MACE-MPA-0 (machine-learned potential) gives Rh2YZn2 in No. 127 a bulk elastic modulus of 127 GPa.
BEEF-vdW gives the (101) surface plane of Al4BaPt4 in No. 87 (8.2 Å slab) (remark: doubtful: it includes the strain energy of another functional's geometry) a surface energy γ of 1.31 J m⁻².
DFT-PBEsol gives NbO8TaV2 in No. 71 a near-Fermi-level density of states (DOS, window half-width ≈ 0.4 eV) of 0.520 states/eV per atom, a spin polarisation of the electronic states near the Fermi level of 81.69 % and a largest single-site spin moment (m_max) of 1.367 μ_B.
DFT (r2SCAN) gives BaGa4SrTe8 in No. 21 a ΔHf of -0.92 eV/atom.